* Sc₄TiGe₃ (P3̄1m): DFT-r2SCAN density ρ 4.80 g cm⁻³, signed distance to the hull of all other phases (positive above) 9 meV atom⁻¹, E_coh 4.93 eV atom⁻¹, density of states at the Fermi level 0.52 per eV per atom
* RbBaVSe₄ (Pnma): DFT-r2SCAN density ρ 4.47 g cm⁻³, signed distance to the hull of all other phases (positive above) -52 meV atom⁻¹, E_coh 3.99 eV atom⁻¹